Calculated properties

| compound | symmetry | system | theory | calculated bandgap energy [eV] |
|---|---|---|---|---|
| InAl4P3Bi2 | No. 160 | same cell size and shape as InAl4P3Sb2 | HSE06 | 0.5 |